Simulation summary

According to vdW-DF2, ordered GaSe0.125S0.875 [Cm, monoclinic] (remark: doubtful: it includes the strain energy of another functional's geometry) has a ΔE_mix vs. P63/mmc GaSe and P63/mmc GaS of 3.738 meV atom⁻¹.